Calculated properties

compound, case, theory, remark, result
F at the Σ27 (115)[1-10] symmetric tilt grain boundary in fcc Cu, 1.0 solute atoms per nm², PBEsol, the same calculation in r2SCAN missed its lab check; may depend on the cell's size, "E_seg at the most stable site (reference: most stable site in bulk Cu, negative = bound) -0.36 eV"
"Hf diffusion along the coincident-site Cu(111)/TaN(0001) heterointerface (Ta-terminated, WC-type TaN)", "matched at 4:3 surface cells, rotated by 30°, TaN strained by -0.6% and -0.6%", PBEsol, the same calculation in r2SCAN missed its lab check; an idealized interface, "segregation energy from the Cu lattice interior, most stable bulk site as reference (negative = stable segregation) -0.10 eV"